* surface step TiCl₄* + SiI₃* → TiCl₃* + SiClI₃* on the silicon-terminated (111) face of C54 TiSi₂: harmonic transition-state theory on r2SCAN+rVV10//rev-vdW-DF2 (remark: the same calculation in rev-vdW-DF2 missed its lab check on barriers; further bonds break past the saddle) common logarithm of the rate constant of the forward reaction in s⁻¹ per site, at 200 °C and unit coverages 3.8, common logarithm of the rate constant of the forward reaction in s⁻¹ per site, at 300 °C and unit coverages 5.3, common logarithm of the rate constant of the forward reaction in s⁻¹ per site, at 400 °C and unit coverages 6.4, lg(k_rev/s⁻¹) at 300 °C, site-normalised, unit coverages 12.2